NbWRe in #65, periodic 1/1 multilayer; TPSS; density of states within about 0.4 eV of the Fermi energy 0.551 states/eV per atom
Cu2AgIn in P4/mmm; DFT (PBE); density of states within about 0.4 eV of the Fermi energy 0.268 states/eV per atom